Calculated properties

Pt(111)/monoclinic HfO2(010)/Pt(111) stack, O atom (bonded to 3 Hf at 1.98 to 2.17 Å; 3.7 Å from the defect's centre; 4.4 Å into the monoclinic HfO2(010) from the electrode's outer plane) at C on O's site (1.3 Å outside the electrode's outer plane) in a stack by r²SCAN ΔSCF (remark: atoms' shifts narrowly missed their lab check; one small model of the interface; atoms move off their sites) -> XPS binding-energy shift of O 1s from the same atom's defect-free value 0.30 eV
amorphous Ga-Zn oxide (Ga:Zn = 2:1), O atom (neighbours Ga at 1.86 Å (which has 4 O), Ga at 1.88 Å (4 O), Zn at 1.95 Å (4 O); 2.94 Å from the defect) at an O vacancy (charge +2; the missing O was bonded to 2 Ga and 1 Zn; nearest metals Ga at 2.3 Å, Ga at 2.5 Å, Ga at 2.6 Å, Zn at 3.1 Å and Ga at 3.4 Å) by r²SCAN ΔSCF (remark: not checked against measurements; a learned potential made the glass; without the cell's charged background, about 0.2 eV higher per unit of positive charge) -> ΔBE(O 1s) relative to the O mean in the defect-free film -0.48 eV
HfO2/SiO2/(001) Si heterostructure, O atom (bonded to 2 Si at 1.60 to 1.63 Å with an angle of 136°; 4.9 Å from the defect's centre; 1.7 Å into the amorphous SiO2 from the SiO2/HfO2 interface nearest the channel's upper face) at an O vacancy (charge 0; 0.1 Å into the amorphous HfO2 from the SiO2/HfO2 interface nearest the channel's upper face) in a stack by PBEsol ΔSCF on HSE06 geometries (remark: atoms' shifts narrowly missed their lab check; one small model of the interface; includes a wider rearrangement of the stack; atoms move off their sites) -> XPS binding-energy shift of O 1s from the same atom's defect-free value -0.03 eV, O 1s ΔBE, initial-state part (with defect minus without, same atom) -0.06 eV, ΔEB^final(O 1s), screening term only, vs. the same atom without the defect 0.03 eV
all-amorphous HfO2-on-In3GaZn2O8 stack, O atom (bonded to 2 Hf at 2.01 to 2.04 Å and 1 Zn at 2.08 Å; 4.9 Å from the defect's centre; 1.4 Å into the amorphous HfO2 from the interface) at an O vacancy (charge 0; 4.4 Å into the amorphous HfO2 from the interface) in a stack by r²SCAN ΔSCF on HSE06 geometries (remark: atoms' shifts narrowly missed their lab check; one small model of the interface) -> O 1s core-level shift with respect to the mean binding energy in the interior of a-HfO2 without the defect -0.70 eV
amorphous In-Ga mixed oxide with a molar In-to-Ga ratio of 1:5, O atom (neighbours Ga at 1.95 Å (which has 4 O), Ga at 1.98 Å (5 O), Ga at 2.01 Å (5 O), Ga at 2.27 Å (5 O); 3.87 Å from the defect) at an O vacancy (charge +2; the missing O was bonded to 1 In and 2 Ga; nearest metals Ga at 2.4 Å, Ga at 2.6 Å, In at 2.6 Å, In at 3.0 Å and Ga at 3.1 Å) by HSE06 ΔSCF on r²SCAN geometries (remark: not checked against measurements; a learned potential made the glass; includes a lasting rearrangement of the glass; without the cell's charged background, about 0.2 eV higher per unit of positive charge) -> ΔBE(O 1s) relative to the O mean in the defect-free film -0.04 eV
HfO2 (amorphous) on WSe2 (monolayer), O atom (bonded to 3 Hf at 2.03 to 2.24 Å; 2.1 Å from the defect's centre; 1.3 Å into the amorphous HfO2 from the interface) at an O vacancy (charge 0; 1.5 Å into the amorphous HfO2 from the interface) in a stack by PBEsol ΔSCF on HSE06+D3(BJ) geometries (remark: atoms' shifts narrowly missed their lab check; one small model of the interface) -> XPS binding-energy shift of O 1s from the same atom's defect-free value 0.56 eV, O 1s ΔBE, initial-state part (with defect minus without, same atom) 0.81 eV, ΔEB^final(O 1s), screening term only, vs. the same atom without the defect -0.25 eV
hydroxylated wurtzite ZnO(0001) (5.6 bridging OH/nm²), O atom (in C2H7O3Sn; bonded to H and Sn) of the adsorbed product of the step O-Sn(OMe)3* + H2O → O-Sn(OH)(OMe)2* + MeOH (earlier: Sn(OMe)4 monomer binds at O-H and loses OMe as MeOH), adsorbate coverage of 0.92 per nm² by PBEsol ΔSCF on r²SCAN+rVV10 geometries (remark: not checked against measurements; the slab has an unscreened polarization field; the product may have lower forms) -> shift in O 1s core ionisation energy relative to oxygen attached to 2 H in H2O gas -5.00 eV
non-crystalline In–Ga–Zn oxide with [In]:[Ga]:[Zn] = 1:1:4, O atom (neighbours Ga at 1.94 Å (which has 4 O), Ga at 1.97 Å (4 O), Zn at 2.05 Å (4 O), In at 2.28 Å (6 O); 3.81 Å from the defect) at an O vacancy with one H 3.6 Å away (charge -1; as H on metal; the missing O was bonded to 2 In and 2 Zn; the metals nearest to the vacant site are In at 1.8 Å, In at 2.1 Å, Zn at 2.3 Å, Zn at 2.4 Å and In at 3.5 Å) by HSE06 ΔSCF on r²SCAN geometries (remark: not checked against measurements; a learned potential made the glass; it may ionize in a larger cell; metals trap two of the electrons, and in HSE06 such forms are almost never as stable as charge +1; without the cell's charged background, about 0.2 eV higher per unit of positive charge) -> ΔBE(O 1s) relative to the O mean in the defect-free film 0.41 eV
bare In0.5Ga0.5As(110), O atom (bonded to Ru, and to 2 In of the surface) of intact adsorbed RuO4, coverage 0.69 per nm² by r²SCAN ΔSCF on r²SCAN+rVV10 geometries (remark: not checked against measurements; the alloy is an ordered stand-in; a bond of the surface opens; less sure, as electrons probably drifted into a level that the hole pulls down) -> O 1s binding energy minus that of O bonded to Ru in gaseous RuO4 -4.58 eV, final-state component ΔE_final of the O 1s shift from O bonded to Ru in RuO4 gas -2.40 eV
all-amorphous HfO2-on-InGaZnO4 stack, O atom (bonded to 3 Hf at 2.04 to 2.13 Å; 2.7 Å from the defect's centre; 1.7 Å into the amorphous HfO2 from the interface) at an O vacancy with added H (charge +3; 2.7 Å into the amorphous HfO2 from the interface) in a stack by r²SCAN ΔSCF on HSE06 geometries (remark: atoms' shifts narrowly missed their lab check; one small model of the interface; includes a wider rearrangement of the stack; atoms move off their sites; the passivant doesn't stay bonded at the defect) -> O 1s core-level shift with respect to the mean binding energy in the interior of a-HfO2 without the defect 0.87 eV
all-amorphous SiO2-on-InGaZnO4 stack, O atom (bonded to 1 H at 0.96 Å, 1 Zn at 2.11 Å and 2 In at 2.16 to 2.25 Å; bonded to the added H; 2.1 Å into the amorphous InGaZnO4 from the interface) at a Ga vacancy with added 3 H (charge 0; 3.0 Å into the amorphous InGaZnO4 from the interface) in a stack by HSE06 ΔSCF (remark: atoms' shifts narrowly missed their lab check; one small model of the interface; includes a wider rearrangement of the stack; an unsure alignment; atoms move off their sites) -> O 1s core-level shift with respect to the mean binding energy in the interior of a-InGaZnO4 without the defect 1.77 eV
β-Si3N4(0001) slab terminated by 6.0 NH2 and 6.0 NH per square nanometer of surface, O atom (in C5CrO5; bonded to C; 5.1 Å above the adsorbate-free surface's top heavy atom) of the adsorbed product of the step Cr(CO)6 → Cr(CO)5* + CO, adsorbate coverage of 0.67 per nm² by PBEsol ΔSCF on r²SCAN+rVV10 geometries (remark: not checked against measurements; the product may have lower forms) -> O 1s binding energy minus that of O bonded to C in gaseous Cr(CO)6 -3.10 eV
amorphous In-Zn mixed oxide with a molar In-to-Zn ratio of 1:1, O atom (neighbours Zn at 1.93 Å (which has 4 O), Zn at 1.94 Å (3 O), Zn at 2.15 Å (4 O), In at 2.22 Å (5 O); 2.66 Å from the defect) at an O vacancy holding one H (charge +1; as H on metal; the missing O was bonded to 1 In and 3 Zn; nearest metals In at 1.8 Å, Zn at 2.1 Å, Zn at 2.3 Å, Zn at 3.1 Å and Zn at 3.3 Å) by r²SCAN ΔSCF (remark: not checked against measurements; a learned potential made the glass; includes a lasting rearrangement of the glass; without the cell's charged background, about 0.2 eV higher per unit of positive charge) -> ΔBE(O 1s) relative to the O mean in the defect-free film 0.15 eV
nitrided SiO2 on the polar faces of 4H-SiC, O atom (bonded to 2 Si at 1.59 to 1.60 Å with an angle of 139°; 4.8 Å from the defect's centre; 3.5 Å into the amorphous SiO2 from the interface at the C face (000-1) of 4H-SiC) at an O vacancy (charge 0; 4.3 Å into the amorphous SiO2 from the interface at the C face (000-1) of 4H-SiC) in a stack by PBEsol ΔSCF on HSE06 geometries (remark: atoms' shifts narrowly missed their lab check; one small model of the interface) -> O 1s core-level shift with respect to the mean binding energy in the interior of a-SiO2 without the defect -0.12 eV, initial-state O 1s CLS vs. the mean line of the defect-free a-SiO2 interior -0.22 eV, final-state relaxation component of the oxygen 1s photoemission shift from the average line inside the amorphous SiO2 before the defect is introduced 0.10 eV
amorphous Ga-Zn mixed oxide with a molar Ga-to-Zn ratio of 1:2, O atom (of a hydroxyl; neighbours Ga at 1.90 Å (which has 4 O), Zn at 2.04 Å (4 O), Zn at 2.26 Å (5 O); H at 1.011 Å; 1.01 Å from the defect) at interstitial H (charge +1; as a hydroxyl; nearest metals Zn at 2.3 Å, Zn at 2.5 Å, Ga at 2.6 Å, Zn at 2.8 Å and Zn at 2.9 Å) by r²SCAN ΔSCF (remark: a learned potential made the glass; without the cell's charged background, about 0.2 eV higher per unit of positive charge) -> ΔBE(O 1s) relative to the O mean in the defect-free film 1.08 eV
amorphous In-Zn mixed oxide with a molar In-to-Zn ratio of 2:1, O atom (neighbours In at 2.17 Å (which has 5 O), In at 2.18 Å (4 O), In at 2.26 Å (6 O), In at 2.30 Å (6 O); 3.77 Å from the defect) at an O vacancy (charge 0; the missing O was bonded to 2 In and 1 Zn; nearest metals In at 1.5 Å, In at 1.9 Å, Zn at 2.1 Å, Zn at 3.6 Å and In at 3.6 Å) by r²SCAN ΔSCF (remark: not checked against measurements; a learned potential made the glass; includes a lasting rearrangement of the glass) -> ΔBE(O 1s) relative to the O mean in the defect-free film -0.24 eV